Computed values

crystal	space group	system	functional	surface energy σ [J/m^2]
AgSn2Te3	Immm	(112) surface	DFT-r2SCAN	0.29